Calculated properties

When W2SSe2Te [Cm] (+3.6% shear strain between [001] and [010]) is calculated with MACE-MPA-0+D3(BJ) (machine-learned potential), the total energy per atom referenced to zero strain is 5.773 meV/atom and the shear component of the stress tensor is 2.428 GPa.